Computed values

Task: estimate the r2SCAN+rVV10 result for monoclinic HfPS₆Sb (P2₁).
Answer: mean atomic volume 25.0 Å^3/atom

Task: estimate the r2SCAN+rVV10 result for monoclinic AuCuFe₂P₂ (Cm).
Answer: mean atomic volume 12.7 Å^3/atom

Q: What does r²SCAN give for tetragonal Co₅Pd₃ (P4/mmm)?
A: The mean atomic volume is 12.6 Å^3/atom.

Q: What does r2SCAN+rVV10 give for monoclinic BaBiO₅V (Cm)?
A: The mean atomic volume is 15.8 Å^3/atom.